Calculated properties

Q: What does r2SCAN give for V3SnCGe3 (P3m1) (at the lattice parameters of SnSi3CGe3) (remark: without LO-TO splitting)?
A: The highest optical phonon frequency at Γ is 736 1/cm.

Task: estimate the PET-MAD-S 1.6 (machine-learned potential) result for Al3NPSb (P3m1) (remark: without LO-TO splitting).
Answer: highest optical phonon frequency at Γ 683 1/cm

Q: What does PBEsol give for ZnRhHf4 (P4/mmm) ((001) plane strained biaxially by +2%) (remark: without LO-TO splitting)?
A: The highest optical phonon frequency at Γ is 173 1/cm.

Q: What does optB86b-vdW give for Pb2Pt (Fm-3m) (remark: without LO-TO splitting)?
A: The highest optical phonon frequency at Γ is 101 1/cm.